Simulation summary

Crystal, Space group, System, Functional, Result
CsSnBr2I, "Amm2, no. 38", +1% uniaxial strain along [001], PET-MAD-S 1.6 (machine-learned potential), cell volume per atom 42 Å³ per atom
K4SrSe2F2, "P4/mmm, no. 123", "+2.4% uniaxial strain along [001], other dimensions held", SevenNet-l3i5+D3(BJ) (machine-learned potential), "strain energy Es 0.870 meV per atom; uniaxial stress (+ tensile, − compressive) 0.306 GPa"